Simulation summary

At the r²SCAN level, a Ni interstitial complexed with substitutional C in Si (net charge 0 e) (remark: such values missed their lab check; one k-point can split like atoms by about 0.3 eV; the frozen core may make Si's shifts 10 to 20% too large) shows an initial-state chemical shift of the silicon 2p binding energy for one atom 3.8 Å from the centre of the defect, referenced to the perfect lattice of 0.16 eV, an initial-state chemical shift of the silicon 2p binding energy for one atom 4.0 Å from the centre of the defect, referenced to the perfect lattice of 0.07 eV, an initial-state chemical shift of the silicon 2p binding energy for one atom 4.8 Å from the centre of the defect, referenced to the perfect lattice of 0.03 eV and an initial-state chemical shift of the Si 2p binding energy with respect to the defect-free host, averaged over 2 atoms located 5.1 Å from the center of the defect of 0.01 eV.
According to r²SCAN, Al on Si's site next to C on Si's site in β-Si3N4 [P63/m] (charge -1) (remark: such values missed their lab check) has an initial-state chemical shift of the Si 2p binding energy with respect to the defect-free host, averaged over 2 atoms located 3.2 Å from the center of the defect of -0.34 eV, an initial-state chemical shift of the Si 2p binding energy with respect to the defect-free host, averaged over 2 atoms located 3.3 Å from the center of the defect of -0.80 eV, an initial-state chemical shift of the Si 2p binding energy with respect to the defect-free host, averaged over 2 atoms located 3.6 Å from the center of the defect of -0.73 eV, an initial-state chemical shift of the silicon 2p binding energy for one atom 4.2 Å from the centre of the defect, referenced to the perfect lattice of -0.66 eV and an initial-state chemical shift of the Si 2p binding energy with respect to the defect-free host, averaged over 2 atoms located 4.3 Å from the center of the defect of -0.31 eV.
According to r²SCAN, an O interstitial complexed with C-site N in 4H-SiC (4H phase, q = -1, C lattice site with 4 C–Si distances of 1.89 Å) (remark: such values missed their lab check; the frozen core may make Si's shifts 10 to 20% too large) has an initial-state chemical shift of the Si 2p binding energy with respect to the defect-free host, averaged over 2 atoms located 1.5 Å from the center of the defect of 0.03 eV, an initial-state chemical shift of the silicon 2p binding energy for one atom 2.5 Å from the centre of the defect, referenced to the perfect lattice of 0.01 eV, an initial-state chemical shift of the silicon 2p binding energy for one atom 2.6 Å from the centre of the defect, referenced to the perfect lattice of -0.08 eV, an initial-state chemical shift of the silicon 2p binding energy for one atom 2.7 Å from the centre of the defect, referenced to the perfect lattice of -0.47 eV, an initial-state chemical shift of the silicon 2p binding energy for one atom 2.8 Å from the centre of the defect, referenced to the perfect lattice of -0.29 eV and an initial-state chemical shift of the Si 2p binding energy with respect to the defect-free host, averaged over 2 atoms located 3.7 Å from the center of the defect of -0.35 eV.
At the r²SCAN level, interstitial C in alpha-quartz SiO2 [P3221] (charge -2) (remark: such values missed their lab check; the frozen core may make Si's shifts 10 to 20% too large) shows a Si 2p EB(defective) − EB(pristine), initial state only, single atom, 3rd highest value of 3 kinds of site at 2.2 Å from the defect centre of -2.96 eV, a Si 2p BE(defective) − BE(pristine), initial state only, single atom, 2nd highest value of 3 kinds of site at 2.2 Å from the defect centre of -2.90 eV, an initial-state Si 2p core-level binding-energy shift relative to the perfect crystal (single atom 2.2 Å from the defect center, highest value among 3 inequivalent sites at that distance) of -2.25 eV and an initial-state chemical shift of the silicon 2p binding energy for one atom 3.4 Å from the centre of the defect, referenced to the perfect lattice of -1.72 eV.
According to r²SCAN, a H interstitial complexed with a N-on-O antisite defect in sinoite (Si2N2O) (net charge 0 e) (remark: such values missed their lab check; the frozen core may make Si's shifts 10 to 20% too large) has an initial-state chemical shift of the Si 2p binding energy with respect to the defect-free host, averaged over 2 atoms located 1.9 Å from the center of the defect of -0.28 eV, an initial-state chemical shift of the Si 2p binding energy with respect to the defect-free host, averaged over 2 atoms located 3.5 Å from the center of the defect of -0.01 eV and an initial-state chemical shift of the Si 2p binding energy with respect to the defect-free host, averaged over 2 atoms located 3.8 Å from the center of the defect of 0.06 eV.
According to r²SCAN, Se on Si's site in zinc-blende SiGe [F-43m] (an ordered alloy, charge 0) (remark: such values missed their lab check; one k-point can split like atoms by about 0.3 eV; the frozen core may make Si's shifts 10 to 20% too large) has an initial-state chemical shift of the Si 2p binding energy with respect to the defect-free host, averaged over 6 atoms located 3.9 Å from the center of the defect of 0.07 eV and an initial-state chemical shift of the Si 2p binding energy with respect to the defect-free host, averaged over 5 atoms located 4.0 Å from the center of the defect of 0.04 eV.